a-InGaZnO4 (6.9 OH/nm²), surface Ga atom (bonded to 4 O, and to N of the adsorbate; 2.3 Å below the adsorbate-free surface's top heavy atom) beside intact adsorbed aniline, surface coverage 0.86 nm⁻² | HSE06 ΔSCF on r²SCAN+rVV10 geometries (remark: its lab check passed, but had no case like this; one small patch, and a learned potential made the glass; the surface is metastable, as it has a lower form; its calibration, in a metal, may not carry over) | Ga 2p3/2 BE (vs. E_vac of the adsorbate-free surface, one-point calibration to experiment): 1122.35 eV